DFT results

1. amorphous Al2O3 with 7.2 F per nm², surface Al atom (bonded to 2 F and 2 O; 2.4 Å below the surface's top heavy atom): HSE06 ΔSCF on r2SCAN+rVV10 geometries (remark: its lab check passed, but had no case like this; one small patch, and a learned potential made the glass; the surface is metastable, as it has a lower form; its calibration, in a metal, may not carry over) Al 2p3/2 core-electron binding energy (CEBE) relative to vacuum after calibration to a single measured line 81.96 eV